DFT results

Q: What does DFT (PBEsol) give for randomly distributed substitutional Ge on Al sites in ruthenium aluminide [#221] (50% of Al sites, equivalent to 25.0 per 100 total lattice sites)?
A: The root-mean-square displacement of the atoms from their lattice sites is 0.05 Å and the largest principal strain against the perfect crystal at equal volume (in any cell, uncertain by up to 2 points) is 0.2 %.

Task: estimate the DFT (PBEsol) result for chemical (antisite) disorder in Ru₂Al₃ [#139] (degree of long-range order 0.00 on a scale from 0 (random) to 1 (ordered), ferromagnetic initial guess) (remark: the lattice partly rebuilt itself on relaxing; a cell changed shape, which a film might not allow; relaxed without spin).
Answer: root-mean-square displacement of the atoms from their lattice sites 0.43 Å and largest principal strain against the perfect crystal at equal volume (in any cell, uncertain by up to 2 points) 5.7 %

Task: estimate the DFT (PBEsol) result for randomly placed Cl atoms on Ir sites in Ir [Fm-3m] (2.9 per 100 lattice sites).
Answer: root-mean-square displacement of the atoms from their lattice sites 0.10 Å and largest principal strain against the perfect crystal at equal volume (in any cell, uncertain by up to 2 points) 0.1 %

Q: What does DFT (PBEsol) give for randomly distributed Al vacancies in Al₃Ni [#62] (8% of Al sites, equivalent to 6.2 per 100 total lattice sites) (remark: the lattice partly rebuilt itself on relaxing; a cell changed shape, which a film might not allow; not fully relaxed)?
A: The root-mean-square displacement of the atoms from their lattice sites is 0.73 Å and the largest principal strain against the perfect crystal at equal volume (in any cell, uncertain by up to 2 points) is 12.6 %.